DFT results

Calculations on RuRe [P3m1, #156] (under biaxial strain of +1.5% in the (0001) plane) with PET-OMat-S (machine-learned potential) yield an E_strained − E_unstrained of 12.54 meV atom⁻¹ and a mean in-plane normal stress in the tension-positive convention of 8.824 GPa. Calculations on AlGaAg2O4 [P-6m2, #187] (under biaxial strain of +1.6% in the (10-10) plane) with DFT-PBE yield an E_strained − E_unstrained of 6.028 meV atom⁻¹ and a mean in-plane normal stress in the tension-positive convention of 5.135 GPa. Calculations on Ni3Co3FeMn [R-3m, #166] (under biaxial strain of -1.5% in the (0001) plane) with DFT-PBEsol (remark: doubtful) yield an E_strained − E_unstrained of 8.352 meV atom⁻¹. With DFT-PBEsol, we obtain for α-cesium chloride (under biaxial strain of +1% in the (111) plane) an E_strained − E_unstrained of 0.664 meV atom⁻¹ and a mean in-plane normal stress in the tension-positive convention of 0.316 GPa.